[a mean-field microkinetic model on RPBE//rev-vdW-DF2 (worse than guessing on published processes)] thermal Ru ALD on Ru(0001) with Ru(hfac)2(CO)2 as the precursor and SiH4 as the co-reactant, doses: 10 Pa for 2 s then 100 Pa for 10 s, with 5 s purges, hfac: hexafluoroacetylacetonate (remark: this model missed its lab check; the model has no sink for the precursor's carbon, so any that stays limits growth; no growth of Ru, with solid Ru2Si3 favoured; that may be false, as this functional puts deposition too far uphill): net Ru growth per cycle (100 °C) = 0.00 atoms/nm², net Ru growth per cycle (200 °C) = 0.00 atoms/nm², net Ru growth per cycle (300 °C) = 0.00 atoms/nm², net Ru growth per cycle (400 °C) = 0.00 atoms/nm²